Simulation summary

DFT-r2SCAN run on tetragonal RhPdPt6 (#123) finished: Rh 4d partial density of states at the Fermi level per eV per Rh atom = 1.35, Pd 4d partial density of states at the Fermi level per eV per Pd atom = 0.93, Pt 5d partial density of states at the Fermi level per eV per Pt atom = 1.09